When ZrAl3 (tetragonal, I4/mmm) is measured, the Young's modulus is 196 GPa. Calculations on hexagonal zirconium trialuminide (ZrAl₃) (space group #194) with r²SCAN yield a shear modulus G of 53 GPa and an elastic modulus (E) of 137 GPa.
In the lab, SiO2 (amorphous, vitreous) shows a shear modulus of 31 GPa (298 K) and a Young's modulus of 73 GPa (298 K). Calculations on hexagonal silicon dioxide (SiO₂) (space group #169) with r²SCAN yield a shear modulus G of 38 GPa and an elastic modulus (E) of 75 GPa.
When Cr (Im-3m) is measured, the Young's modulus is 279 GPa (293 K). When Cr (bcc, Im-3m) is measured, the shear modulus is 117 GPa. With r²SCAN, we obtain for delta-chromium metal a shear modulus G of 125 GPa and an elastic modulus (E) of 325 GPa.
With r²SCAN, we obtain for cubic Fe₆HSi₂ (space group #225) a shear modulus G of 77 GPa and an elastic modulus (E) of 200 GPa.
With r²SCAN, we obtain for monoclinic ordered Hf₀.₂₅Ti₀.₇₅FeSb (space group #6) a shear modulus G of 45 GPa and an elastic modulus (E) of 119 GPa.
With PBEsol, we obtain for tetragonal InSbSc₂Te₂ (space group #115) a shear modulus G of 33 GPa and an elastic modulus (E) of 85 GPa.
Measurements on TiC (Fm-3m) find a shear modulus of 186 GPa (single crystal, 298 K, carbon-deficient, C/Ti 0.91) and a Young's modulus of 460 GPa (cubic, ceramic, approximate). Calculations on rock-salt TiC (space group Fm-3m) with r²SCAN yield a shear modulus G of 193 GPa and an elastic modulus (E) of 466 GPa.
With r²SCAN, we obtain for tetragonal Be₅P₈Zn₇ (space group #115) a shear modulus G of 48 GPa and an elastic modulus (E) of 120 GPa.
With r²SCAN, we obtain for tetragonal Al₃Ru₄Ta (space group #123) a shear modulus G of 126 GPa and an elastic modulus (E) of 320 GPa.
With r²SCAN, we obtain for orthorhombic CdO₁₀Si₂Zn₄ (space group #20) a shear modulus G of 29 GPa and an elastic modulus (E) of 80 GPa.
Calculations on tetragonal RuTa₃ (space group #123) with r²SCAN yield a shear modulus G of 103 GPa and an elastic modulus (E) of 271 GPa.
With PBEsol, we obtain for tetragonal FeTa₂ (space group #140) a shear modulus G of 64 GPa and an elastic modulus (E) of 176 GPa.
With r²SCAN, we obtain for triclinic FN₃Ta₂ (space group #2) a shear modulus G of 90 GPa and an elastic modulus (E) of 238 GPa.
Calculations on LuB3 (space group Pbam) with r²SCAN yield a shear modulus G of 105 GPa and an elastic modulus (E) of 258 GPa.
Calculations on W6RuC7 (space group P-6) with r²SCAN yield a shear modulus G of 283 GPa and an elastic modulus (E) of 686 GPa.
Calculations on orthorhombic C₂Cr₂V (space group #63) with PBEsol yield a shear modulus G of 120 GPa and an elastic modulus (E) of 319 GPa.